Crystal, Symmetry, Case, Functional, Remark, Result
Al5Zr2Si, "Pbam, #55", -, DFT (r2SCAN), -, principal EFG component Vzz at the Zr site 0.49 ×10²¹ V/m²; EFG asymmetry (Zr) 0.46; magnitude of CQ(Zr) 2.10 MHz; highest zero-field quadrupole resonance frequency of the Zr nuclei 0.606 MHz; principal EFG component Vzz at the Si site 4.78 ×10²¹ V/m²; EFG asymmetry (Si) 0.00
YbBr2 (ytterbium(II) bromide), "Pbca, #61", -, r2SCAN+rVV10, -, B/G ratio 1.99; speed of longitudinal sound waves 2.94 km s⁻¹; transverse acoustic velocity 1.61 km s⁻¹; average elastic wave velocity vm 1.80 km s⁻¹; ΘD 175 K; minimal lattice thermal conductivity (k_min) 0.37 W m-1 K-1
Cs3HgCl5, I4/mcm, -, r2SCAN+rVV10, -, average Bader volume of Cs 37.4 Å³; average Bader volume of Hg 24.3 Å³; average Bader volume of Cl 34.8 Å³
FeTaTi3, "C2/m, #12", -, DFT (r2SCAN), "metallic, and in good metals electrons carry most of the heat", B/G ratio 2.52; speed of longitudinal sound waves 5.06 km s⁻¹; transverse acoustic velocity 2.58 km s⁻¹; average elastic wave velocity vm 2.89 km s⁻¹; ΘD 343 K; minimal lattice thermal conductivity (k_min) 0.91 W m-1 K-1
V2W5Mo, Pbam, -, DFT (r2SCAN), -, maximum ρλ over the transport axes 12.1 ×10⁻¹⁶ Ω m²
RuV2Ti2, "I4/mmm, #139", 99Ru Mössbauer spectrum, DFT (r2SCAN), -, Ru Mössbauer isomer shift with respect to ruthenium metal 0.05 mm/s; e²qQ for Ru -0.23 mm/s; principal EFG component Vzz at the Ru site -2.98 ×10²¹ V/m²; EFG asymmetry (Ru) 0.38
TaCaNa5P4, "Cc, #9", -, r2SCAN shifted to the HSE06 gap, -, real part of the refractive index for E ∥ b at 589 nm 2.88; refractive index at 589 nm for light polarized at 19° to a 2.95; principal index of refraction at λ = 589 nm with vibration direction 17° from c 3.05
AlRhNiMg, "F-43m, #216", -, DFT (r2SCAN), -, imaginary part of the interband dielectric function at 0.5 eV 46; imaginary part of the interband dielectric function at 0.75 eV 26; imaginary part of the interband dielectric function at 1 eV 22; imaginary part of the interband dielectric function at 1.25 eV 20; imaginary part of the interband dielectric function at 1.5 eV 18; imaginary part of the interband dielectric function at 2 eV 14
Ga2Ru2YC, "P4/mmm, #123", -, DFT (r2SCAN), -, bulk elastic modulus 174 GPa
AlNbZrC, "P63mc, #186", -, DFT (r2SCAN), -, shear elastic modulus 111 GPa; Young's modulus 270 GPa; lateral contraction ratio ν 0.22; mass density 5.86 g cm⁻³; bulk modulus (K) 158 GPa; universal anisotropy factor AU 0.08
Au4VSc, "P4/mmm, #123", -, DFT (r2SCAN), -, shortest Au–Au bond length 2.75 Å; dNN(V–Au) 2.82 Å; dNN(Sc–Au) 2.86 Å
TiNiAsO6, "P-31c, #163", -, r2SCAN+U, -, formation energy from the elements -1.79 eV atom⁻¹
Al3ZnSc12, "P4/mmm, #123", -, DFT (r2SCAN), -, magnetic moment per atom 0.40 μ_B/atom
MoIn2SbO8, "Cmmm, #65", -, GW (G0W0 from r2SCAN), -, computed direct gap Eg^dir 2.63 eV; computed energy gap including spin-orbit interaction 2.47 eV; quasi-particle pole strength at the valence band top 0.75; QP renormalization factor Z_CBM 0.75
TaTiTe4, "P2/m, #10", -, r2SCAN+rVV10, -, imaginary part of the interband dielectric function at 0.5 eV 22; imaginary part of the interband dielectric function at 0.75 eV 22; imaginary part of the interband dielectric function at 1 eV 16; imaginary part of the interband dielectric function at 1.25 eV 9.9; imaginary part of the interband dielectric function at 1.5 eV 8.3; imaginary part of the interband dielectric function at 2 eV 4.6
In4Au3PtBa2, "P-4m2, #115", -, DFT (r2SCAN), -, width of the hyperbolic region 0.00 eV; mean imaginary dielectric constant ε₂ due to interband transitions at wavelengths of 800 to 2500 nm 40